DFT results

r²SCAN+rVV10 gives a surface Rh atom (bonded to 9 Rh, and to O of the adsorbate; 0.1 Å above the adsorbate-free surface's top heavy atom) beside intact adsorbed MeOH on adsorbate-free Rh(111) (adsorption density 1.01 nm⁻²) a shortest Rh–Rh bond length of 2.69 Å, a largest bond length d(Rh–Rh) of 2.71 Å and a length of the Rh-O bond to the adsorbed species of 2.21 Å.